First-principles data

HSEsol predicts that MgCdZnF6 (P42nm) has a formation enthalpy of -2.83 eV atom⁻¹. DFT (r2SCAN) gives monoclinic Mg7MnGa8Al8O32 (C2, No. 5) a formation enthalpy of -2.79 eV atom⁻¹.